Calculations on F-substituted 2H-MoSe2 (P63/mmc, 6.25% of the Se sublattice, 2.0×10²¹ dopants/cm³) (bulk van der Waals crystal, ordered neutral dopants, lattice fixed at undoped-host r2SCAN+rVV10 values, m (Cs) site, without spin-orbit coupling) with LAK on r²SCAN+rVV10 geometries (remark: not checked against measurements; another form is close in energy, and other methods may prefer it) yield an energy of the conduction valley at 0.25 of the way from K to H relative to the band edge in the undoped host of 0.172 eV, a change on doping in the energy of the conduction valley at 0.25 of the way from K to H relative to the band edge of -0.029 eV, a K valley depth below the valence band maximum (undoped host) of 0.313 eV and a doping-induced change in the energy separation between the valence band maximum and the valence valley at K of -0.002 eV.
Calculations on N2H4* → NH2NH* + H* on Mo(321) precovered with 10.8 F/nm² (A = 1.11 nm²) with harmonic transition-state theory on rev-vdW-DF2 (remark: this method missed its lab check on clean surfaces' barriers; the layer rearranges into a higher form than its reference, and a lower one may exist) yield a log10(k_1/s⁻¹), forward step, T = 200 °C of 5.2, a log10(k_1/s⁻¹), forward step, T = 300 °C of 6.4 and a log10(k_1/s⁻¹), forward step, T = 400 °C of 7.3.
Calculations on a regular Si-Si bond with added 2 H (charge 0; 1.0 Å into the Si from the interface; nearest its centre are Si at 0.7 Å, H at 0.8 Å and O at 2.0 Å) in a stack of Si4O5N2 on (001) silicon with PBEsol on HSE06 geometries (remark: atoms' shifts narrowly missed their lab check; one small model of the interface; a bond of the stack has broken) yield an initial-state shift in the 2p binding energy of one silicon atom caused by the defect centered 5.6 Å away of -0.05 eV.
Calculations on diffusion of the W self-interstitial along the (103)[010] symmetric tilt grain boundary in C11b WSi2 with RPBE (remark: not checked against measurements) yield an activation energy for migration along [010] of 2.22 eV.
With DD-RSH-CAM, we obtain for a Ru interstitial in Mg3CdTe4 (P-43m) (ordered alloy) (remark: a lower state may be missing; spin-orbit coupling matters here, and is left out; less sure for a partly filled d or f shell; this method missed its lab check) an E(1+/0) - E_VBM of 2.13 eV and a donor ionization energy (1+/0) of 1.22 eV.
With r²SCAN+rVV10, we obtain for initially clean W(100) after adsorption of 20.0 F atoms per nm² (cell area 0.80 nm²) (remark: a rebuilt layer, which a real surface needn't reach; r2SCAN+rVV10's magnetism here may be an artefact) a q_W from Bader analysis before modification, averaged over surface W that will bond to 3 added F of -0.11 e, a mean net atomic charge (Bader) after modification, surface W with 3 added F neighbours of 0.94 e, a mean interatomic distance, prior to modification, along the W–W back bonds that stay intact, for surface W binding 3 added F of 2.725 Å and an avg. W-W back bond length, modified surface, intact bonds, surface W with 3 added F of 2.845 Å.
Calculations on gaseous Ni(OH)(dmap) (name: (1-dimethylamino-2-propoxo)(hydroxo)nickel) with ωB97M-V without VV10//ωB97X-D3(BJ) (remark: not checked against measurements) yield a mean electronic polarisability at zero frequency of 15.5 Å3.
With PBEsol ΔSCF on r²SCAN geometries, we obtain for the Cd-B pair (Cd_Ga–B_Ga) in wurtzite gallium mononitride (charge -1, atom: N with 1 B at 1.57 Å, 2 Ga at 1.95 to 1.96 Å and 1 Cd at 2.21 Å, 1.6 Å from the defect) (remark: such values missed their lab check) a N 1s core-level shift relative to the perfect crystal of -0.72 eV.
With PBEsol on rescaled r²SCAN geometries, we obtain for the bound Br–vacancy pair, with the vacancy on the Al site, in gold dialuminide (Fm-3m) (remark: not checked against measurements; the lowest interstitial has a host atom off its site, which may take a high barrier to reach; in the undisturbed crystal it would dissolve less, bind to vacancies much more strongly and perhaps move faster) a common logarithm of the vacancy content per matrix atom that puts half of the Br in Br–vacancy complexes at 100 °C of -35.6, a common logarithm of the vacancy content per matrix atom that puts half of the Br in Br–vacancy complexes at 400 °C of -19.6 and a common logarithm of the vacancy content per matrix atom that puts half of the Br in Br–vacancy complexes at 800 °C of -12.2.
Calculations on the etch step CH3Cl(g) → CH3 (on 1 O) + Cl (on 1 Ti), with the surface's Ti-O parted (CH3Cl breaking its C-Cl bond) on bare anatase TiO2(001) (1.28 nm² cell) with HSE06-D3(BJ)//r²SCAN+rVV10 (remark: not checked against measurements; the surface is metastable, as it has a lower form) yield an intrinsic activation energy (relative to the adsorbed reactant) of 0.87 eV, a transition-state energy relative to the separated reactants of 0.24 eV and an E_a,rev of 1.89 eV.
Calculations on oxygen vacancy in amorphous In–Nb–O (In:Nb = 5:1) (averaged across sites) with DFT-HSE06 (remark: a learned potential made the glass; probably too shallow; leaves out levels buried in the valence band, so may be too shallow; some of its traps are shallow in r2SCAN, and may ionise in a larger cell) yield a filled KS defect level referenced to the conduction-band minimum, charge 0 of -1.25 eV.
Calculations on the gas-phase reaction SnCl4 + CH3CH2OH → Sn(CH3CH2O)Cl3 + HCl with ωB97X-D3(BJ) yield a length of the first reactant's tin–chlorine bond undergoing reaction of 2.28 Å, a MBO(Sn–Cl) for the reacting bond in the first reactant of 1.04, a first reactant's Hirshfeld charge on tin of 0.56 e, a H–O bond length (reacting bond, second reactant) of 0.96 Å and a Mayer bond order (MBO) of the reactive H–O bond in the second reactant of 0.98.
With r²SCAN+rVV10, we obtain for the reaction AlMe2(OiPr) → AlMe(OiPr)* + Me* (dissociative adsorption) on unfunctionalized a-InGaZnO4 (simulation cell of area 1.16 nm²) (remark: one patch of a glass that a learned potential made) a calculated pre-reaction bandgap of the thin slab with surface states included of 1.92 eV, a calculated electronic gap of the thin slab model with its surface states in the TS structure of 1.86 eV and a calculated final-state thin-slab band gap (products adsorbed, surface states included) of 1.98 eV.
With optB86b-vdW on r²SCAN geometries, we obtain for Mo-site Re in molybdenum hemicarbide (Pbcn) (remark: not checked against measurements) a solution energy of Re relative to bulk Re and bulk Mo of 0.55 eV.
With ωB97M-V//r²SCAN+rVV10, we obtain for the etch reaction ZrF4(s) + 4 iPrOH(g) → Zr(OiPr)4(g) + 4 HF(g) of solid ZrF4 (C2/c) (remark: only r2SCAN+rVV10 has a lab check's verdict) an overall reaction energy per removed atom of 4.33 eV.
With r²SCAN+rVV10, we obtain for a freestanding HfO2 membrane with (001) faces and 6 cation layers, derived from the polar oIII polymorph (Pca2_1) (c-axis polar slab, 1×2 periodicity, 2 × (OH⁻ on the positive, H⁺ on the negative face), 1 Al_Hf and 1 F_O per 52 Å² cell, dopants in the film's middle layers) (remark: not checked against measurements) a minimum separation d_min between aluminum and fluorine atoms of 3.87 Å and a mean bond-vector change far from the dopant atoms of 0.13 Å.
Calculations on the Lu-C pair (Lu_Hf–C_O) in monoclinic hafnium(IV) oxide (P2_1/c) (charge 0, spin 1/2, on the O site with 3 Hf at a mean 2.08 Å, about C1 symmetry, nucleus: Lu with 6 O at 2.15 to 2.33 Å, part of the defect, 2.86 Å from the atom with the most spin) with PBEsol on HSE06 geometries (remark: the isotropic part lacks core polarization) yield an isotropic ¹⁷⁵Lu hyperfine coupling a of -7.28 MHz and an anisotropic ¹⁷⁵Lu hyperfine constant b (A∥ = a + 2b) of -0.81 MHz.
Calculations on the reactant complex of the gas-phase protolysis Cu(dmap)2 + HCOOH → Cu(HCOO)(dmap) + Hdmap (doublet; Hdmap: 1-dimethylamino-2-propanol, dmap: 1-dimethylamino-2-propoxide) with PW6B95-D3(BJ)//ωB97X-D3(BJ) (remark: not checked against measurements) yield an enthalpy at 298 K with respect to the infinitely separated reactants of -64.7 kJ mol⁻¹.
Calculations on the reaction Ti(N(CH3)2)3(Cp)* → Ti(N(CH3)2)3* + (Cp)* on Si-terminated C54-TiSi2(111) precovered with 17.6 Ti per nm² (1.82 nm² cell) with rev-vdW-DF2 (remark: the program warned about an electronic state) yield a Ti-C separation at the saddle point for the dissociating bond of 2.68 Å, an imaginary frequency of the transition state (magnitude, rigid slab) of 45 cm^-1, a q_Bader(ads) at the TS of -2.29 e and a change in forward activation energy on including zero-point energy of 0.00 eV.
Calculations on a Zn atom (bonded to 4 O; 3.28 Å from the defect) at an O vacancy with one H 2.4 Å away (charge -1; as H on metal; the missing O was bonded to 2 In, 1 Ga and 1 Zn; the metals nearest to the vacant site are In at 1.5 Å, In at 1.8 Å, Zn at 2.6 Å, Ga at 2.9 Å and Zn at 3.7 Å) in amorphous mixed oxide of indium, gallium and zinc in the atomic proportions 5:1:3 with HSE06 on r²SCAN geometries (remark: such values missed their lab check; a learned potential made the glass; it may ionize in a larger cell; metals trap two of the electrons, and in HSE06 such forms are almost never as stable as charge +1; the sign means little, as η is near 1) yield a zinc-67 quadrupolar coupling C_Q of 10.9 MHz.
Calculations on a 2-atom Zn cluster on α-cristobalite SiO2(101) with 4.9 F per nm² (lowest form found, unreacted with the surface) with DFT-PBEsol (remark: the same calculation in r2SCAN+rVV10 missed its lab check) yield an E_b/n relative to isolated adatoms (positive = attractive) of 0.06 eV, an energy to remove one atom from the cluster as an isolated adatom of 0.12 eV, a formation energy per atom with respect to bulk metal of 1.49 eV and a binding energy per atom relative to free atoms (positive = bound) of 0.09 eV.
Calculations on an O atom (neighbours Ga at 1.82 Å (which has 3 O), Ga at 1.89 Å (5 O), In at 2.10 Å (6 O); 2.7 Å from the defect) at an O vacancy (charge 0; the missing O was bonded to 3 Ga; nearest metals Ga at 1.4 Å, Ga at 1.6 Å, Ga at 2.3 Å, In at 3.2 Å and In at 3.7 Å) in amorphous InGaO_x (In/Ga = 1/2) with LAK with a full core hole on r²SCAN geometries (remark: such values missed their lab check; a learned potential made the glass; includes a lasting rearrangement of the glass) yield a shift in the O K-edge absorption threshold with respect to the same atom without the defect of 0.00 eV and an O K-edge XAS spectral centroid relative to that of the same atom in the absence of the defect of 0.17 eV.
With DFT-r2SCAN, we obtain for InP (F-43m) with Ca on 3.12% of the In sites (6.1×10²⁰ cm⁻³) (periodic array of neutral dopants, at the undoped r2SCAN+rVV10 lattice) (remark: not checked against measurements) a spin-orbit-induced change in the band-filling energy E_v − E_F of the undoped host at equivalent rigid-band hole doping of 0.028 eV.
With RPBE//r²SCAN+rVV10, we obtain for the reaction SnH3* → SnH2* + H* (decomposition of an adsorbed fragment; the group's H moves to a surface Si atom that is three or more bonds from its site, and its Sn atom bonds to a surface Si atom that is two bonds from its site) at the two atoms of one dimer (Si-SnH3 and Si-H) on otherwise clean Si(001)-(2×1) surface (surface supercell of 2.36 nm²) (remark: r2SCAN+rVV10 missed its lab check on barriers; a state with two lone dangling bonds may have a lower, spin-polarized form) an activation barrier of 0.36 eV and a reverse reaction barrier of 1.13 eV.
With DFT (LDA), we obtain for monoclinic P21/c HfO2 co-doped with Sr (3.12%) and Ta (6.25%) on the cation sublattice (fully relaxed, single Hf29Ta2SrO64 SQS) (remark: not checked against measurements) a shortest pseudocubic lattice parameter of 5.056 Å, an intermediate pseudocubic lattice parameter of 5.151 Å and a max(a_pc, b_pc, c_pc) of 5.215 Å.
With RPBE on PBEsol geometries, we obtain for Ta-site Mg at an edge dislocation with b ∥ ⟨100⟩ in elemental tantalum (Im-3m) (slip vector ⟨100⟩ on (011), line sense along ⟨011⟩, one defect per 9.3 Å of dislocation length) (remark: the same calculation in r2SCAN missed its lab check) a binding energy to the dislocation (positive = attractive) of 0.65 eV.
With r²SCAN+rVV10, we obtain for B3-type AlN with cation-site occupancies of 16.7% In and 16.7% Gd (fully relaxed, single Al32In8Gd8N48 SQS) a mean net Bader charge of Al of 2.48 e, a mean net Bader charge of Gd of 1.85 e, a mean net Bader charge of In of 1.48 e and a mean net Bader charge of N of -2.21 e.
With ωB97M-V/C-PCM//B3LYP-D4, we obtain for the Ti-O bond-breaking reaction in aqueous etching of Ti silicate by the F⁻ ion (cluster model Ti(OSiH3)2(OH)-OSiH3) (extra explicit waters: 3, etchant: 1 M, path: new group binds to the metal first) (remark: this method missed its lab check; the change with temperature is unreliable; the metal has fewer neighbors than in many solids, so may react far more easily than its film; the metal may hold too few waters; ωB97M-V's barriers on metals are below measured ones; forms with a further bridge, which can be much lower, were left out) a log10 of the per-bond transition state theory rate in s⁻¹ at 80 °C in 1 M etchant of 4.3.
With DD-RSH-CAM, we obtain for O-site P in hafnium(IV) silicate (I4_1/amd) (remark: an unsure finite-size correction; this method missed its lab check) an E(7+/5+) - E_VBM of 2.64 eV and an E_CBM - E(7+/5+) of 6.25 eV.
With harmonic transition-state theory on optB88-vdW//rev-vdW-DF2, we obtain for the reaction IrCp(CO)2* + O* → IrCp(CO)* + CO2* on Ir(111) precovered with 7.4 O per nm² (A = 1.61 nm²) (remark: the same calculation in rev-vdW-DF2 missed its lab check on clean surfaces' barriers; the barrier may be far too high, as the path may not begin at the reactant's lowest pose; may be too fast, as any rise to the separated fragments isn't counted) a lg(k_f/s⁻¹) at 200 °C, site-normalised, unit coverages of 1.7, a lg(k_f/s⁻¹) at 300 °C, site-normalised, unit coverages of 3.7 and a lg(k_f/s⁻¹) at 400 °C, site-normalised, unit coverages of 5.1.
With DFT-r2SCAN, we obtain for H transport along the coincidence interface of Cu(111) with TaN(0001) of WC type, Ta-terminated (4:3 coincidence cell, rotation angle 30°, TaN strained by -0.6% and -0.6%) (remark: this method missed its lab check; an idealized interface) an interstitial H migration energy along [-101] of 0.48 eV and an interstitial H migration energy along [1-21] of 0.48 eV.
With rev-vdW-DF2 with HSE06 band edges, we obtain for Ir on Ga's site in CuAu-ordered GaAlAs2 (P-4m2) (an ordered alloy, with the pure elements as reservoirs) (remark: not checked against measurements) a defect formation energy with E_F halfway between the VBM and CBM of 2.58 eV and a most stable charge state with the Fermi level at midgap of 0.00 e.